bare TiN(100) vs. amorphous SiO2 (4.1 OH nm⁻²), initial uptake of MoOF4 after the inhibitor bis(dimethylamino)dimethylsilane (100 Pa; a full layer wherever it stays), precursor pressure of 10 Pa | transition-state theory on rev-vdW-DF2//r2SCAN+rVV10 (no better than guessing on published processes) (remark: this method missed its lab check on sticking probabilities; first steps on ideal surfaces, not a film's selectivity; one patch of a glass that a learned potential made; the slab has a lower form; this approach missed its lab check on selectivity) | orders of magnitude in uptake-rate ratio, TiN(100) over SiO2, at 250 °C 8.8